crystal & symmetry & method & compression modulus [GPa] \\
\hline
Cu₄Co₃AlO₈ (copper cobalt aluminum oxide) & #194 & r2SCAN+U & 196 \\